DFT results

yttrium scandium aluminum nitride YSc2AlN4 (space group Pmmm) | PBEsol (remark: without LO-TO splitting) | top zone-centre optical mode 637 cm⁻¹